Computed values

Within SCAN, NbRh7 (Fm-3m) is found to have a ΔEf of -0.27 eV per atom.